monoclinic InGaZnO4 (P2/m, #10), Se_{O}, Ga and Zn ordered in rows, charge 0, on the O site with 1 Ga at 1.94 Å and 3 In at 2.21 to 2.23 Å, atom: In with 5 O at 2.11 to 2.29 Å and 1 Se at 2.52 Å, 2.5 Å from the defect
functional: r2SCAN ΔSCF
remark: such values missed their lab check, which had only other elements
core-level In 3d binding-energy shift (relative to the same site in the perfect crystal): -0.01 eV
core-level In 3d binding-energy shift (relative to the mean over In's sites in the perfect crystal): 0.01 eV
initial-state part of the In 3d shift (relative to the same site in the perfect crystal): 0.17 eV
final-state (screening) part of the In 3d shift (relative to the same site in the perfect crystal): -0.18 eV